First-principles data

Crystal	Symmetry	System	Functional	Remark	Result
orthorhombic Sc5In3N8	#47	neutral Sc vacancy (site 1 of 2), 32-atom host supercell	r²SCAN	-	mean outward shift of the defect site's first shell of neighbours 0.172 Å; largest shift of a host atom 0.183 Å
monoclinic Cs2ZrCl4Br2	#12	-	HSE06	doubtful	mean electron mass 2.32 electron masses
hexagonal Y3Pd3Ag2	#193	neutral Ag vacancy, 32-atom host supercell	r²SCAN	-	mean outward shift of the defect site's first shell of neighbours 0.067 Å; largest shift of a host atom 0.115 Å
tetragonal HfSc7As4	#121	-	r²SCAN	-	reflectance at 589 nm 39.89 %; refractive index at 589 nm 2.844; extinction coefficient at 589 nm 2.037; refractive index at 193 nm 1.707; extinction coefficient at 193 nm 2.213
tetragonal HfFeGe	#129	neutral interstitial Hf, 24-atom host supercell	r²SCAN	doubtful: the average over energy may be far from the value at the Fermi level itself, and can even change the other way	density of states within about 0.4 eV of the Fermi level 0.513 states/eV per atom
NiSe2	-	Br dopant on a Se site in a sheet, 5.56% Br doping	PBEsol	-	ionization potential 5.1 eV
Cu3Al4	R-3m	(11-20) surface, 4.2 Å film	HSE06	doubtful: it includes the strain energy of another functional's geometry	surface energy 1.2 J/m²
LaNb2Fe9	C2/m	Ta substituting for Nb, 1 in 6	MACE-MPA-0 (machine-learned potential)	-	substitution energy -0.2 eV
B11 TiAg	#129	Ni dopant on an Ag site, 12.5% Ni doping	r²SCAN	-	density of states within about 0.4 eV of the Fermi level 0.549 states/eV per atom
monoclinic RbLiZnO2	#12	-	PBEsol	-	shear modulus (Hill average) 30.69 GPa; Young's modulus (Hill average) 78.81 GPa; Poisson's ratio (Hill average) 0.284
Pt	-	(10-10)-cut slab, ca. 10 Å thick, outermost platinum exchanged for silver	r²SCAN	-	work function 4.8 eV
rhombohedral YScSe2	#166	-	HSE06	-	density of states within about 0.4 eV of the Fermi level 0.455 states/eV per atom